Simulation summary

Within BEEF-vdW, CaMg5AlGa (space group C2/c) (remark: doubtful: it includes the strain energy of another functional's geometry) is found to have an energy relative to the composition-weighted average of CaMg₅Ga₂ and CaMg₅Al₂ in their Immm forms of 7.251 meV/atom.